Calculations on the (110) surface of Ta2O5 (space group Cmmm) (7.3 Å film) with DFT-PBEsol yield a nearest-neighbor distance averaged over all atoms of 1.888 Å, a height difference between the highest and lowest nuclei in the film of 5.914 Å and a minimum distance between any two atoms of 1.834 Å.
Calculations on the (0 1 0) face of Ga2AlNAs2 (space group #44) (5.7-Å-thick slab) with optB88-vdW yield a workfunction of 4.6 eV.